Computed values

## the reaction Al(CH3)Br2* → AlBr2* + CH3* on Mo(111)
harmonic transition-state theory on optB88-vdW//rev-vdW-DF2 results
remark: the same calculation in rev-vdW-DF2 missed its lab check on barriers
log10 of the forward rate constant in s⁻¹ at 200 °C: 6.6
log10 of the forward rate constant in s⁻¹ at 300 °C: 7.6
log10 of the forward rate constant in s⁻¹ at 400 °C: 8.3
log10(k_rev/s⁻¹) at 300 °C, per site at unit coverages: 8.1
log10 of the reactive sticking coefficient at 300 °C: 0.0

## a shorted capacitor of wurtzite AlN (0001) between RhAl(110) electrodes, 8 cation planes thick, CsCl-type RhAl strained to fit the film, abrupt single-domain model
r2SCAN+rVV10 results
remark: not checked against measurements
minimum in-plane principal strain applied to the electrode to match the film (positive for tension): 4.2 %
higher principal misfit strain in the electrode fitted to the film (+ tensile, − compressive): 6.4 %

## formation of Mo(NH₂)* and OH* from Mo(NH₂)(OH)* on the Mo/N-terminated (001) facet of β-phase Mo₂N
r2SCAN+rVV10//rev-vdW-DF2 results
remark: the same calculation in rev-vdW-DF2 missed its lab check; the program warned about an electronic state
E_TS − E_IS, with the adsorbed reactant as initial state: 1.39 eV

## elementary step AlHF₂* → AlF₂* + H* at the Al/Ir-terminated (110) surface of IrAl
harmonic transition-state theory on RPBE//rev-vdW-DF2 results
log10(k_rev/s⁻¹) at 300 °C, per site at unit coverages: 11.6
log10 of the reactive sticking coefficient at 300 °C: 0.0